First-principles data

The (001) facet of Ir2SbAsS2 (space group P2_1, #4) (film 11.8 angstroms in thickness) was studied in GGA-PBE, where its ionization potential equals 4.93 eV.